Simulation summary

When rhombohedral MgMnB2O6 [R-3] (temperature: 300) is calculated with r2SCAN+U (remark: without scattering by spins), the maximum directional κL at 300 K from the r2SCAN+U phonon Boltzmann transport equation is 26.84 W/(m K), the directionally averaged isotopically pure lattice thermal conductivity κ_lat at 300 K from the Boltzmann transport equation with r²SCAN+U is 23.55 W/(m K), the r2SCAN+U phonon thermal conductivity in the a direction at 300 K from Boltzmann transport theory is 26.84 W/(m K), the r2SCAN+U phonon thermal conductivity in the b direction at 300 K from the Boltzmann transport equation is 26.84 W/(m K) and the lattice thermal conductivity along the c axis at 300 K (BTE, r2SCAN+U) is 15.25 W/(m K).
When rhombohedral AuFeO2 [R-3m] (temperature: 300, grain: 50) is calculated with r2SCAN+U (remark: without scattering by spins), the maximum directional κL at 300 K from the r2SCAN+U phonon Boltzmann transport equation is 31.62 W/(m K), the directionally averaged isotopically pure lattice thermal conductivity κ_lat at 300 K from the Boltzmann transport equation with r²SCAN+U is 21.75 W/(m K), the r2SCAN+U phonon thermal conductivity in the a direction at 300 K from Boltzmann transport theory is 16.75 W/(m K), the r2SCAN+U phonon thermal conductivity in the b direction at 300 K from the Boltzmann transport equation is 16.75 W/(m K) and the lattice thermal conductivity along the c axis at 300 K (BTE, r2SCAN+U) is 31.62 W/(m K).
When hexagonal molybdenum trioxide (MoO3) [P6_3/m] (temperature: 300) is calculated with r2SCAN+U, the maximum directional κL at 300 K from the r2SCAN+U phonon Boltzmann transport equation is 9.29 W/(m K), the directionally averaged isotopically pure lattice thermal conductivity κ_lat at 300 K from the Boltzmann transport equation with r²SCAN+U is 4.25 W/(m K), the 4-phonon to total scattering rate ratio τ_4ph⁻¹/τ_tot⁻¹ for heat-carrying modes (phonon BTE, r2SCAN+U, 300 K) is 15.5 %, the Λ50 (r2SCAN+U phonon BTE, 300 K) is 26.0 nm, the r2SCAN+U phonon thermal conductivity in the a direction at 300 K from Boltzmann transport theory is 1.64 W/(m K) and the r2SCAN+U phonon thermal conductivity in the b direction at 300 K from the Boltzmann transport equation is 1.64 W/(m K).
We ran r2SCAN+U on monoclinic CuTlO [C2/c] (temperature: 300) and found that its maximum directional κL at 300 K from the r2SCAN+U phonon Boltzmann transport equation is 0.35 W/(m K), its directionally averaged isotopically pure lattice thermal conductivity κ_lat at 300 K from the Boltzmann transport equation with r²SCAN+U is 0.33 W/(m K), its 4-phonon to total scattering rate ratio τ_4ph⁻¹/τ_tot⁻¹ for heat-carrying modes (phonon BTE, r2SCAN+U, 300 K) is 26.8 %, its Λ50 (r2SCAN+U phonon BTE, 300 K) is 1.8 nm, its r2SCAN+U phonon thermal conductivity in the a direction at 300 K from Boltzmann transport theory is 0.35 W/(m K) and its r2SCAN+U phonon thermal conductivity in the b direction at 300 K from the Boltzmann transport equation is 0.33 W/(m K).